Calculated properties

## orthorhombic GeSe, O interstitial defect (Oᵢ)
HSE06 results
remark: a lower state may be missing; a further charge may be stable; this method missed its lab check
highest stable charge: 0.00 e
lowest stable charge: -2 e

## bare C54-phase TiSi₂(001), bis(acetylacetonato)dicarbonylruthenium adsorbed, 1.57 nm² surface unit cell
transition-state theory on rev-vdW-DF2//r2SCAN+rVV10 results
remark: not checked against measurements; a lower, reacted state exists; includes a rearrangement of the surface; the adsorbed molecule has a nearly broken bond; the slab has a lower form
Arrhenius activation energy of molecular desorption (250 °C): 4.28 eV
log10 of the rate constant of molecular desorption in s⁻¹ (150 °C): -28.7
log10 of the rate constant of molecular desorption in s⁻¹ (250 °C): -18.9
log10 of the rate constant of molecular desorption in s⁻¹ (350 °C): -12.3
log10 of the rate constant of molecular desorption in s⁻¹ (450 °C): -7.6

## Cu [Fm3̄m], freestanding (111) thin film (t = 1.86 nm), 9 monolayers
r²SCAN results
remark: this method missed its lab check on elements' work functions
work function: 4.85 eV

## In-Ga-Zn oxide (amorphous, 10:1:1 metal atomic ratio), O atom (bonded to 3 In and 1 Ga; 3.71 Å from the defect) at an O vacancy holding two H (charge 0; as two H on metals; the missing O was bonded to 3 In; nearest metals In at 1.7 Å, In at 2.3 Å, In at 2.3 Å, In at 3.1 Å and In at 3.6 Å)
r²SCAN results
remark: such values missed their lab check; a learned potential made the glass
quadrupole coupling C_Q of ¹⁷O: 2.11 MHz
field-gradient asymmetry η: 0.68

## NiSi [Pnma], freestanding (010) thin film (t = 2.34 nm), conduction along [001] at 300 K, 14 atomic planes thick
PBEsol on rescaled r2SCAN geometries results
remark: not checked against measurements
ballistic conductance per width: 12.7 G₀/nm
ballistic conductance per cross-sectional area: 0.422 ×10¹⁵ S/m²
ratio to the bulk's ballistic conductance per area: 0.826
ratio to the bulk's conductivity (at the same constant relaxation time): 0.589

## amorphous indium-zinc oxide (5:1 In:Zn), In atom (with a share of the trapped electrons; neighbours O at 2.16, 2.19 and 2.25 Å; nearest metal In at 3.01 Å; 1.9 Å from the defect) at an O vacancy (charge 0; the missing O was bonded to 3 In; nearest metals In at 1.9 Å, In at 2.5 Å, In at 2.5 Å, In at 3.1 Å and In at 3.3 Å)
r²SCAN results
remark: such values missed their lab check, which had only other elements; a learned potential made the glass; it may ionize in a larger cell
quadrupole coupling C_Q of ¹¹⁵In: -213 MHz
field-gradient asymmetry η: 0.55

## Zn(C₂H₅)₂* dissociation into Zn(C₂H₅)* and C₂H₅* on Cl-precovered Rh(111) (6.0 Cl/nm²), 1.01 nm² surface supercell
optB88-vdW//rev-vdW-DF2 results
remark: the same calculation in rev-vdW-DF2 missed its lab check on clean surfaces' barriers; any barrier to entering the layer is left out
energy of the transition state relative to the gas-phase reactant: -0.85 eV

## Si₂N₂O in the amorphous state, reaction Si-O + HBr → Si-Br + H-O of one molecule with one Si-O bond, single typical site: bond length 1.63 Å, Si under attack with 2 O and 2 N neighbors, departing O with 2 Si neighbors and a bond angle of 135°
r2SCAN+rVV10 results
remark: not checked against measurements; a learned potential made the glass
energy of the molecule beside the bond before it reacts (relative to the free gas and the empty glass): 3.30 eV

## gaseous CrCp2, name: bis(cyclopentadienyl)chromium
ωB97M-V//ωB97X-D3(BJ) results
electronic energy of the quintet relative to the triplet: 0.19 eV

## In-Ga-Zn oxide (amorphous, 2:1:3 metal atomic ratio), Ga atom (neighbours O at 1.83, 1.84, 1.86 and 1.87 Å; nearest metal Zn at 2.84 Å), defect-free, melt-quenched sample 2
r2SCAN ΔSCF results
remark: not checked against measurements; a learned potential made the glass
core-level Ga 2p binding-energy shift (relative to its element's mean in the defect-free film): 0.18 eV

## elementary step cyclo[CCCHCHCH]_ads → CHCHCCCH_ads at the Co/Si-terminated CoSi(100) surface
harmonic transition-state theory on RPBE//rev-vdW-DF2 results
remark: the saddle has no imaginary mode on a rigid slab
log10 of the forward rate constant in s⁻¹ (200 °C): -0.3
log10 of the forward rate constant in s⁻¹ (300 °C): 2.1
log10 of the forward rate constant in s⁻¹ (400 °C): 3.8
log10 of the backward rate constant in s⁻¹ (300 °C): 1.8

## C₉₆H₅₄ model of a-C:H at 36 at% H, one CH4 molecule, at the diffusion bottleneck of one model cell, within a ring of 17 carbon atoms, centred 1.57 Å from the nearest atom of the undistorted glass, with a closest contact of 1.51 Å between H and H
PBE0-D3(BJ) on r2SCAN+rVV10 geometries results
remark: not checked against measurements; the glass is a bond-switching model; a lower path may be missing
barrier to permeation (highest point of the easiest path through the glass, relative to the free gas): 2.77 eV
barrier to diffusion (highest point of the easiest path through the glass, relative to the lowest site): 2.76 eV

## gaseous FeCl2(CO)4⁺, doublet, cation of: tetracarbonyldichloroiron
PBE0-D3(BJ)//ωB97X-D3(BJ) results
electronic energy of the quartet relative to the doublet: 0.26 eV
electronic energy of the sextet relative to the doublet: 0.40 eV

## the gas-phase dissociative ionization e⁻ + RhH2Cl → RhHCl⁺ (rearranged) + H + 2 e⁻
PBE0-D3(BJ)//ωB97X-D3(BJ) results
remark: not checked against measurements; a species has a lower, rearranged form
thermochemical threshold energy at 0 K: 10.62 eV

## amorphous indium-zinc oxide (1:5 In:Zn), Zn atom (with a share of the trapped electrons; neighbours O at 1.96 and 1.96 Å; nearest metal Zn at 2.47 Å; 1.36 Å from the defect) at an O vacancy (charge 0; the missing O was bonded to 4 Zn; nearest metals Zn at 1.4 Å, Zn at 1.7 Å, Zn at 2.1 Å, Zn at 2.5 Å and Zn at 3.6 Å)
HSE06 on r2SCAN geometries results
remark: such values missed their lab check; a learned potential made the glass
quadrupole coupling C_Q of ⁶⁷Zn: 42.4 MHz
field-gradient asymmetry η: 0.19

## (Zn + Sb)-doped rutile TiO₂ (8-f.u. cell, Ti sites substituted with 1 Zn and 2 Sb), minimum-energy arrangement among those tried, cell and ions relaxed to zero stress, Imm2, a ≤ b along the undistorted rutile axes
PBEsol on r2SCAN+rVV10 geometries results
remark: not checked against measurements
mean Born effective charge of Zn along a: 2.58 e
mean Born effective charge of Zn along b: 2.58 e
mean Born effective charge of Zn along c: 2.96 e
mean Born effective charge of O along a: -2.61 e
mean Born effective charge of O along b: -2.61 e
mean Born effective charge of O along c: -2.90 e